* monoclinic LiOsCl6 (space group C2/m): r2SCAN+rVV10 electron effective mass along [101] 1.5 m_e, electron effective mass along [10−1] 12 m_e, effective electron mass in the b direction 13 m_e
* monoclinic LaPtAuSn2 (space group P2_1/m): r2SCAN meta-GGA worst-axis resistivity scaling figure of merit ρ0 × λ 26.5 ×10⁻¹⁶ Ω m²